FeCo3Pd2(10-10) surface [P-3m1, no. 164], 9.0 Å thick layer by PBEsol → workfunction 4.82 eV